DFT results

MoFe3Au3ZnSn (No. 99) by r2SCAN (remark: the magnetic order is undecided) => μ_0M_s 0.65 T, absolute DOS spin polarization at E_F 23 %
In3Mo4N8 (No. 194) by r2SCAN => calculated bandgap energy 0.00 eV
KLiMn5Cu2As5 (P-4m2) by r2SCAN => bulk elastic modulus 43 GPa
ZnGa2Sb2Te (No. 44) by r2SCAN => cell volume per atom 28.8 Å^3/atom
Ti5FeSb6 (No. 164) by r2SCAN => net magnetization 0.00 μ_B/atom
SrZr2NbN5 (No. 36) by r2SCAN => net magnetization 0.00 μ_B/atom
LiBa4MnWTeO12 (No. 164) by r²SCAN+U => shear elastic modulus 39 GPa, Young's modulus 102 GPa
ScIrH3 (No. 164) by r2SCAN => enthalpy of formation -0.50 eV/atom
ScNb3Fe8 (P3m1) by r2SCAN => shear elastic modulus 89 GPa, Young's modulus 222 GPa
InTa2N2 (No. 36) by r2SCAN => calculated bandgap energy 0.00 eV
MgSiF6 (No. 148) by r²SCAN+rVV10 => cell volume per atom 10.8 Å^3/atom
MnO (R-3m) by HSE06 => calculated min. direct gap 3.06 eV, D_calc 5.41 g/cc, energy relative to the most stable decomposition products 65 meV per atom [measured: MnO (Fm-3m): density 5.39 g/cm³ (single crystal, 298 K)]